First-principles data

monoclinic ordered Ga0.125Al0.875N in Cm, No. 8, neutral vacant N site (site 2 of 8), 32-atom supercell by LDA -> average displacement of first-nearest-neighbor atoms away from the defect site -0.064 Å, max. displacement of host atoms 0.130 Å
CuPt-ordered GaAlAs2 in R3m, (11-20) surface, 8.1 Å film by LDA -> IP 5.4 eV